Computed values

Within HSE, interstitial H in amorphous Ga-Zn oxide (Ga:Zn = 5:1) (174-atom sample no. 4) (remark: a learned potential made the glass; the activation energy is too high, to judge by measurements) is found to have a macroscopic migration barrier, highest saddle on the easiest long-range path minus deepest-site energy, q = +1 of 1.67 eV. an O vacancy in amorphous In-Zn oxide (In:Zn = 1:2) (156-atom sample no. 1) was studied in HISS (remark: a learned potential made the glass; not checked against measurements), where its macroscopic migration barrier, highest saddle on the easiest long-range path minus deepest-site energy, q = +2 equals 1.27 eV. Within HISS, amorphous indium gallium zinc oxide (In:Ga:Zn = 2:1:1 in atomic ratio) with interstitial hydrogen (171-atom sample no. 5) (remark: a learned potential made the glass; the activation energy is too high, to judge by measurements) is found to have a macroscopic migration barrier, highest saddle on the easiest long-range path minus deepest-site energy, q = +1 of 1.75 eV. Within HSE, oxygen vacancy in amorphous indium–gallium–zinc oxide (In:Ga:Zn atomic ratio 1:2:1) (171-atom sample no. 1) (remark: a learned potential made the glass; not checked against measurements) is found to have a macroscopic migration barrier, highest saddle on the easiest long-range path minus deepest-site energy, q = +2 of 1.57 eV. interstitial hydrogen in low-density amorphous InGaZnO4 (5.53 g/cm³) (168-atom sample no. 5) was studied in HSE06 (relaxed in HSE06) (remark: a learned potential made the glass; the activation energy is too high, to judge by measurements), where its macroscopic migration barrier, highest saddle on the easiest long-range path minus deepest-site energy, q = +1 equals 1.54 eV. Within HSE06 (relaxed in HSE06), interstitial H in amorphous In-Ga oxide (In:Ga = 3:1) (180-atom sample no. 4) (remark: a learned potential made the glass; the activation energy is too high, to judge by measurements) is found to have a macroscopic migration barrier, highest saddle on the easiest long-range path minus deepest-site energy, q = +1 of 1.18 eV. oxygen vacancy in amorphous indium–gallium–zinc oxide (In:Ga:Zn atomic ratio 1:1:2) (162-atom sample no. 3) was studied in HISS (remark: a learned potential made the glass; not checked against measurements), where its macroscopic migration barrier, highest saddle on the easiest long-range path minus deepest-site energy, q = +2 equals 1.90 eV. interstitial hydrogen in amorphous In2O3 (180-atom sample no. 5) was studied in HSE (remark: a learned potential made the glass; the activation energy is too high, to judge by measurements), where its macroscopic migration barrier, highest saddle on the easiest long-range path minus deepest-site energy, q = +1 equals 1.39 eV. oxygen vacancy in amorphous indium–gallium–zinc oxide (In:Ga:Zn atomic ratio 1:4:1) (174-atom sample no. 2) was studied in HISS (remark: a learned potential made the glass; not checked against measurements), where its macroscopic migration barrier, highest saddle on the easiest long-range path minus deepest-site energy, q = +2 equals 1.51 eV.